Task: estimate the MACE-MPA-0 (machine-learned potential) result for B2 IrAl (space group Pm-3m) (remark: without LO-TO splitting).
Answer: highest Γ-point phonon frequency 256 1/cm

Task: estimate the HSE06 result for Sr2ZnHg3Al4 (space group Amm2).
Answer: D(E) averaged from about 0.4 eV below to about 0.4 eV above E_F 0.288 states/eV per atom, highest zone-center phonon frequency of the computed cell 267.6 1/cm and ΔH_mix relative to SrZn2Al2 (I4/mmm) and SrHg2Al2 (I4/mmm) -10.90 meV per atom

Task: estimate the r²SCAN result for Sc2HfIr2 (space group P-3m1) (+2.25% uniaxial deformation along [11-20]) (remark: without LO-TO splitting).
Answer: highest Γ-point phonon frequency 258 1/cm

Task: estimate the r2SCAN+SOC result for Ca2Ir2Ag (space group Immm).
Answer: calculated electronic band gap 0.00 eV

Q: What does PBEsol give for B7NP6 (space group I-4m2)?
A: The C13 is 91.22 GPa, the C33 is 370.6 GPa, the C44 is 117.5 GPa, the Voigt-Reuss-Hill Poisson ratio ν_VRH is 0.196, the empirical Vickers hardness estimate is 21.02 GPa and the longitudinal sound velocity v_l (polycrystalline) is 10.98 km s⁻¹.

Q: What does HSE06 give for hexagonal diamond Si (space group P63/mmc) (+2% biaxial strain in the (11-20) plane, other dimensions held)?
A: The average distance from each atom to its closest neighbor is 2.374 Å, the minimum first-shell coordination distance d_min of Si is 2.374 Å and the longest Si–neighbour distance in the first coordination sphere is 2.410 Å.

Q: What does PBEsol give for Hf2In2N (space group R-3m)?
A: The D(E) averaged from about 0.2 eV below to about 0.2 eV above E_F is 0.376 states/eV per atom, the Voigt–Reuss–Hill shear modulus is 63.83 GPa, the Young's modulus (Voigt–Reuss–Hill average) is 162.7 GPa, the C11 is 224.2 GPa, the C12 is 52.26 GPa and the C13 is 75.37 GPa.

Task: estimate the rVV10 result for H6S2IBr (space group R3m).
Answer: bulk elastic modulus 15 GPa